DFT results

Task: estimate the r2SCAN+rVV10 result for the band of the antisymmetric Si-C stretch of CH3 bonded to Si (mixed with the rock of CH3 bonded to Si; motion of the slab's own bonds; the lower in wavenumber of 2 such; one mode per cell) at the reacting site after the step N-H* + SiMe3(NMe2) → N-SiMe3* + HNMe2 on α-cristobalite SiO2(101) with a surface NH2 density of 4.9 nm⁻² (1.6 nm² surface cell) (remark: one of several forms of this termination; the product may have lower forms; less sure, as it couples to atoms that were held).
Answer: participation of the named motion in the band 50 %